DFT results

When the (110) Pt2Ni3Al5 surface [#123] (film thickness 4.2 Å) is calculated with HSE06, the calculated band-gap energy is 0.00 eV.

We ran HSE06 on lanthanum incorporated on the strontium sublattice in SrCuAs [#109] (sublattice concentration 1/10) (remark: doubtful: it includes the strain energy of another functional's geometry) and found that its energy of substitution is -0.42 eV.

We ran PBEsol on a neutral hafnium vacancy defect (next to 6 Hf, 1 Mn and 7 Zn) in Hf6MnZn5 [#71] (24-atom cell, μ_i = μ_i(pure element)) and found that its formation energy E_f is 2.09 eV.

When the (100) surface of Li2O (lithium oxide) [#136] (film thickness 10.7 Å) is calculated with r2SCAN, the valence band maximum below the vacuum level is 3.35 eV.

We ran r2SCAN on CoPt3Al4 [#146] and found that its V/N is 13.9 A^3/atom.

When a nanosheet of ZrSe3 (zirconium triselenide) [#11] (N = 2 layers) is calculated with rev-vdW-DF2, the conduction band minimum below the vacuum level is 5.29 eV.

When the (111) surface of NbRh3 [Pm-3m] (6.7 Å film) is calculated with r2SCAN, the vacuum work function is 5.04 eV.

We ran r2SCAN on a neutral indium vacancy defect (site 6 of 7) in In7P4As2Sb [#8] (42-atom cell, μ_i = μ_i(pure element)) and found that its formation energy E_f is 4.43 eV.

When bismuth incorporated on the zinc sublattice in zinc gallate spinel (sublattice concentration 1/4) is calculated with HSE06 (remark: doubtful: it includes the strain energy of another functional's geometry), the energy of substitution is 5.04 eV.

When In3N2P [P3m1] is calculated with r2SCAN, the a is 3.738 Å and the unit-cell edge length c is 18.41 Å.

When FeRuRh8Ni2 [#8] is calculated with r2SCAN, the V/N is 13.3 A^3/atom.

We ran optB88-vdW on gallium incorporated on the germanium sublattice (site 4 of 4) in Sn5Ge7 [#115] (sublattice concentration 1/14) and found that its energy of substitution is -0.01 eV.